the aqueous cleavage of the Si-H bond of Si(SiH3)3-H (a cluster model of silicon) by OH⁻, 2 further explicit waters, etchant at 1 mol/L, associative path by r2SCAN-D4/SMD//B3LYP-D4 (remark: this method missed its lab check) -> Gibbs energy of the reactant complex relative to the separated reactants (25 °C) 29.6 kJ/mol, Gibbs energy of the first transition state relative to the separated reactants (Si-O forms, 25 °C) 40.9 kJ/mol, Gibbs energy of the first intermediate relative to the separated reactants (adduct, 25 °C) 23.6 kJ/mol, Gibbs energy of the second transition state relative to the separated reactants (Si-H breaks, 25 °C) 59.6 kJ/mol, Gibbs energy of the second intermediate relative to the separated reactants (with the bond broken and a new group on the center, 25 °C) 42.8 kJ/mol, Gibbs energy of the product complex relative to the separated reactants (25 °C) -56.6 kJ/mol
polar orthorhombic (space group No. 29) ZrO$_{2}$ with Sr on 3.12% of cation sites, compensating V_O on 1.56% and uncompensated V_O on 3.12% of O sites, σ = 0, Zr$_{31}$SrO$_{61}$ SQS (one configuration), homogeneous P reversal through Pbcm, O anions traversing the metal planes by r2SCAN+rVV10 -> mean travel of the anions relative to the cations 0.713 Å, effective charge of an anion over its travel -2.01 e
polar orthorhombic (Pca21) HfO$_{2}$ with Sc on 6.25% of the cation sites and compensating vacancies on 1.56% of the O sites, Hf$_{30}$Sc$_{2}$O$_{63}$ SQS (one configuration), (001) film strained biaxially by -2%, collective polarization reversal with role reversal of polar and spacer layers by HSE06 on r2SCAN+rVV10 geometries (remark: not checked against measurements) -> switching barrier 66.5 meV per formula unit
Ti (P63/mmc), interstitial C at the prismatic ⟨a⟩ edge dislocation, Burgers vector 1/3⟨11-20⟩, line along [0001], glide plane (1-100), one defect per 9.2 Å of line by RPBE on PBEsol geometries (remark: the same calculation in r2SCAN missed its lab check in other metals) -> binding energy to the dislocation (positive if they attract) 0.15 eV
hexagonal niobium nitride (NbN) (#187), Ca$_{\mathrm{Nb}}$ by r2SCAN (remark: not checked against measurements; a structure wasn't relaxed in its final electronic state) -> solution energy (against bulk Ca and bulk Nb) 2.57 eV
amorphous indium gallium zinc oxide with an atomic ratio of In:Ga:Zn = 3:1:1, O atom (bonded to 3 In and 1 Zn at 1.93 to 2.22 Å), pristine, quenched model 5 by LAK on r2SCAN geometries (remark: such values missed their lab check; a learned potential made the glass) -> quadrupole coupling C_Q of ¹⁷O -2.00 MHz
cubic carbon (C) (#227), Ag$_{\mathrm{i}}$ by HSE06 (remark: a lower state may be missing; not converged with the cell's size; this method missed its lab check on levels) -> emission width at 300 K (hole capture at charge -1) 0.30 eV
amorphous In-Ga-Zn oxide (In:Ga:Zn = 1:3:6), O atom (neighbours Zn at 1.90 Å (which has 4 O), Zn at 1.92 Å (4 O), Zn at 1.96 Å (4 O), Zn at 2.34 Å (4 O); 2.35 Å from the defect) at an O vacancy (charge 0; the missing O was bonded to 1 Ga and 3 Zn; nearest metals Zn at 1.5 Å, Ga at 1.6 Å, Zn at 2.0 Å, Zn at 2.7 Å and Zn at 3.5 Å) by r2SCAN ΔSCF (remark: not checked against measurements; a learned potential made the glass) -> core-level O 1s binding-energy shift (relative to its element's mean in the defect-free film) -0.10 eV